DFT results

| Compound | Symmetry | Case | Theory | Result | experiment |
|---|---|---|---|---|---|
| Ta2O5 | Cmmm, No. 65 | As on the Ta site (As_Ta), on 1 of 12 sublattice sites | DFT (PBEsol) | calculated widest gap near the Fermi level 2.236 eV; calculated gap between filled and empty levels 2.236 eV | undoped Ta2O5 (phase not stated): band gap 4.0 eV |
| (001)-oriented MgB4 surface | Pnma, No. 62 | 3.7 Å thick | optB86b-vdW | work function 4.1 eV | - |